DFT results

crystal; system; functional; remark; intrinsic coercive field from the path's steepest slope (forward) [MV/cm]; intrinsic coercive field from the path's steepest slope (backward) [MV/cm]
wurtzite Al0.75Sc0.25N with Mg on 8.33% of the cation sites and Si on 8.33% of the cation sites; stress-free, one quasi-random Al28Sc12Si4Mg4N48 cell, uniform polarization reversal through the layered hexagonal structure; DFT-PBEsol; "the same calculation in r2SCAN+rVV10 missed its lab check; real films switch at far lower fields"; 13.2; 13.1